Crystal; Case; Theory; Remark; Zn 2p binding energy relative to the average for zinc in the defect-free film [eV]
a-InGaZnO4 at a low density of 4.75 g/cm³; "Zn atom (neighbours O at 1.94, 1.96, 2.00 and 2.21 Å; nearest metal Ga at 3.08 Å; 2.61 Å from the defect) at interstitial H (charge +1; as a hydroxyl; nearest metals Zn at 2.6 Å, In at 2.6 Å, In at 2.7 Å, Ga at 3.3 Å and Ga at 3.6 Å)"; HSE06 ΔSCF on r²SCAN geometries; "not checked against measurements; a learned potential made the glass; includes a lasting rearrangement of the glass; without the cell's charged background, about 0.2 eV higher per unit of positive charge"; 0.44
amorphous In-Ga-Zn oxide (In:Ga:Zn = 2:1:2); "Zn atom (with a share of the trapped electrons; neighbours O at 1.97, 1.99 and 2.43 Å; nearest metal Zn at 2.42 Å; 3.52 Å from the defect) at interstitial H (charge -1; as a hydroxyl; nearest metals Zn at 2.6 Å, In at 2.7 Å, In at 2.7 Å, In at 2.8 Å and Zn at 3.0 Å)"; HSE06 ΔSCF on r²SCAN geometries; "not checked against measurements; a learned potential made the glass; metals trap two of the electrons, and in HSE06 such forms are almost never as stable as charge +1; includes a lasting rearrangement of the glass; without the cell's charged background, about 0.2 eV higher per unit of positive charge"; 0.23